amorphous GeO2, reaction Ge-O + HCl → Ge-Cl + H-O of one molecule with one Ge-O bond, at one 1.75 Å bond picked as typical, with the attacked Ge bonded to 4 O, and the leaving O to 2 Ge at an angle of 126° to the bond by PBE0-D3(BJ) on r²SCAN+rVV10 geometries (remark: a learned potential made the glass; the highest of 2 saddles) => computed Γ-point band gap of the cell at the transition state 4.67 eV
vitreous La₂O₃, reaction La-O + NH3 → La-NH2 + H-O of one molecule with one La-O bond, at one 3.6 Å bond picked for a low transition state and for a low product, with the attacked La bonded to 6 O, and the leaving O to 4 La at angles of 75°, 89°, 133° and 148° to the bond by PBE0-D3(BJ) on r²SCAN+rVV10 geometries (remark: a learned potential made the glass) => computed E_LUMO − E_HOMO at Γ for the starting cell without the molecule 5.39 eV
vitreous As₂Se₃, reaction As-As + HF → As-F + H-As of one molecule with one As-As bond, at one 2.57 Å bond picked for a low product, with the attacked As bonded to 2 Se and 1 As, and the leaving As to 2 Se and 1 As at angles of 97° and 98° to the bond by PBE0-D3(BJ) on r²SCAN+rVV10 geometries (remark: a learned potential made the glass; a higher saddle may lie on the way) => computed Γ-point band gap of the cell at the transition state 2.52 eV
vitreous InGaZnO₄, reaction Ga-O + CH3OH → Ga-OCH3 + H-O of one molecule with one Ga-O bond, at a representative 2.01 Å Ga–O bond, attacked Ga coordinated by 5 O, leaving O by 2 Ga and 2 Zn at 89°, 106° and 126° to the bond by PBE0-D3(BJ) on r²SCAN+rVV10 geometries (remark: a learned potential made the glass; the molecule falls apart with no barrier) => computed Eg (supercell, Γ, product state) 3.40 eV
amorphous GeSe2, reaction Se-Se + H2S → Se-SH + H-Se of one molecule with one Se-Se bond, at one 2.34 Å bond picked for a low transition state and for a low product, with the attacked Se bonded to 1 Se and 1 Ge, and the leaving Se to 1 Se and 1 Ge at an angle of 101° to the bond by PBE0-D3(BJ) on r²SCAN+rVV10 geometries (remark: a learned potential made the glass) => computed E_LUMO − E_HOMO at Γ for the starting cell without the molecule 2.58 eV, computed zone-centre energy gap of the cell before the neighbouring molecule reacts 2.59 eV, computed Eg (supercell, Γ, product state) 2.62 eV
amorphous Zn2SiO4, reaction Zn-O + HF → Zn-F + H-O of one molecule with one Zn-O bond, at one 2.01 Å bond picked for a low transition state, with the attacked Zn bonded to 4 O, and the leaving O to 1 Si and 3 Zn at angles of 106°, 112° and 113° to the bond by PBE0-D3(BJ) on r²SCAN+rVV10 geometries (remark: a learned potential made the glass) => computed E_LUMO − E_HOMO at Γ for the starting cell without the molecule 4.84 eV
Si₃₂P₄O₇₄ supercell representing PSG with Si/P = 8, reaction P-O + CH3OH → P-OCH3 + H-O of one molecule with one P-O bond, a single typical 1.58 Å bond between the attacked P (bound to 4 O) and the leaving O (bound to 2 P, bond angle 132°) by PBE0-D3(BJ) on r²SCAN+rVV10 geometries (remark: the glass is a bond-switching model; the highest of 2 saddles; the H passes by way of another atom) => computed Γ-point band gap of the cell at the transition state 6.77 eV
vitreous ZnSnO₃, reaction Sn-O + NH3 → Sn-NH2 + H-O of one molecule with one Sn-O bond, attack on Sn with 5 O ligands, at one bond of length 1.96 Å selected for a low TS, leaving O attached to 1 Sn and 2 Zn at 110° and 112° relative to the bond by r²SCAN+rVV10 (remark: a learned potential made the glass; the attacked bond doesn't fully break; a higher saddle may lie on the way) => computed Γ-point band gap of the cell at the transition state 1.28 eV